Simulation summary

In2CaSe4 (space group I-4) by PBEsol → hole mass (harmonic mean over directions) 1.010 m_e
HgBaSe2 (space group R-3m) by r²SCAN → hole mass (harmonic mean over directions) 0.762 m_e, elastic constant C11 24.01 GPa, elastic constant C12 17.26 GPa, elastic constant C13 21.36 GPa, elastic constant C33 59.49 GPa
SbNbC2, isolated sheet, uniaxially strained in-plane by +2.4%, normal to a shortest lattice vector by PBE → hole mass (harmonic mean over directions) 0.673 m_e
MoWS4, isolated sheet, +1.5% uniaxial strain along the shortest lattice vector, other dimensions fixed by GFN1-xTB (tight binding) → hole mass (harmonic mean over directions) 1.089 m_e, energy relative to the unstrained cell 2.091 meV/atom, uniaxial stress, positive in tension 1.436 N/m
Sb2AsPO10 (space group C2), -2.25% uniaxial strain along [001] by revPBE+D3(BJ) → hole mass (harmonic mean over directions) 2.651 m_e
Ta3SbN4O4 (space group Cm) by rSCAN (remark: doubtful) → hole mass (harmonic mean over directions) 1.172 m_e
Sb2Te3 (diantimony tritelluride), isolated sheet by SCAN → hole mass (harmonic mean over directions) 0.521 m_e
LiAlS2 (lithium aluminum disulfide) (space group R3m), at the lattice parameters of LiAlSe2 by LAK (remark: doubtful) → hole mass (harmonic mean over directions) 1.190 m_e
PaOBr3 (protactinium(V) oxybromide) (space group C2/m) by r2SCAN+D3(BJ) (remark: doubtful) → hole mass (harmonic mean over directions) 2.185 m_e
InAlGa6P8 (space group Pm), -0.8% [010] uniaxial strain by PBE → hole mass (harmonic mean over directions) 0.227 m_e, energy relative to the unstrained cell 0.568 meV/atom, uniaxial stress, positive in tension -0.988 GPa
Sr2CaF6 (space group Immm), at 5 GPa by PBEsol (remark: doubtful) → hole mass (harmonic mean over directions) 2.150 m_e
Ga4Li12SO11 (space group Amm2) by PBE+U (remark: doubtful) → hole mass (harmonic mean over directions) 1.931 m_e
HfZrSi2O8 (space group Amm2), at 3 GPa by GLLB-SC → hole mass (harmonic mean over directions) 1.644 m_e
Zn6SeTe5 (space group P3m1), +2% [1-100] uniaxial strain by PBEsol → hole mass (harmonic mean over directions) 0.214 m_e, energy relative to the unstrained cell 2.113 meV/atom, uniaxial stress, positive in tension 1.321 GPa
Ga3InTe4 (space group P3m1), -1.6% (0001) biaxial strain by PBE+D3(BJ) → hole mass (harmonic mean over directions) 0.158 m_e, energy relative to the unstrained cell 4.234 meV/atom, mean in-plane stress, positive in tension -1.342 GPa
Pb2HfTiO6 (space group P4/mmm), on the lattice of Pb2HfZrO6 by revPBE → hole mass (harmonic mean over directions) 1.775 m_e
KTlCl2 (space group P-3m1) by PBE → hole mass (harmonic mean over directions) 1.216 m_e, shear modulus (Hill average) 8.12 GPa, Young's modulus (Hill average) 21.68 GPa, elastic constant C11 27.72 GPa, elastic constant C12 17.61 GPa
PdScSb (space group F-43m), at the lattice parameters of ScNiSb by LDA → hole mass (harmonic mean over directions) 0.358 m_e, shear modulus (Hill average) 69.64 GPa, Young's modulus (Hill average) 188.1 GPa, elastic constant C11 287.9 GPa, elastic constant C12 170.7 GPa
CaSrO2 (space group R-3m) by PBEsol → hole mass (harmonic mean over directions) 0.820 m_e
NaNO3 (nitrate of soda) (space group R3m) by PBE (remark: doubtful) → hole mass (harmonic mean over directions) 2.465 m_e
zinc-blende GaN (space group F-43m) by LDA → hole mass (harmonic mean over directions) 0.362 m_e [measured: GaN (P63mc): hole mass = 0.6 m_e (300 K)]
Nb2VTaO10 (space group Cm), at a pressure of 10 GPa by r²SCAN → hole mass (harmonic mean over directions) 1.754 m_e
Ti3SiC4 (space group P-43m), on the lattice of Sn3SiC4 by PBEsol → hole mass (harmonic mean over directions) 1.470 m_e
GeBi2Sb2Se7 (space group P3m1) by r²SCAN (remark: doubtful: the gap is so narrow that the bands may be inverted) → hole mass (harmonic mean over directions) 0.131 m_e
Mg3AsH3 (space group Pm-3m) by LDA → hole mass (harmonic mean over directions) 0.629 m_e
B3NP2 (space group Imm2), +1% (100) biaxial strain by GLLB-SC → hole mass (harmonic mean over directions) 0.299 m_e
TiSiC2 (space group P63mc) by PBEsol (remark: doubtful) → hole mass (harmonic mean over directions) 1.559 m_e
Sn2SiGeO8 (space group Pmmm), [100] axis strained by +1%, remaining dimensions unchanged by r²SCAN → hole mass (harmonic mean over directions) 1.743 m_e, energy relative to the unstrained cell 1.357 meV/atom, uniaxial stress, positive in tension 4.751 GPa
Mo4S3Se5 (space group Pm), -1% uniaxial strain along [100] by GFN1-xTB (tight binding) (remark: doubtful: it relaxed to a cell whose proportions differ from the given one's by over 8%) → hole mass (harmonic mean over directions) 1.199 m_e, energy relative to the unstrained cell 0.773 meV/atom, uniaxial stress, positive in tension -1.294 GPa
MoSeS (space group C2/m), +2% biaxial strain in the (100) plane by r2SCAN+rVV10 → hole mass (harmonic mean over directions) 0.733 m_e
GeSi3O8 (space group Fmm2) by revPBE (remark: doubtful) → hole mass (harmonic mean over directions) 1.628 m_e
Hf2SnBaO6 (space group P4/mmm) by PBEsol (remark: doubtful) → hole mass (harmonic mean over directions) 0.833 m_e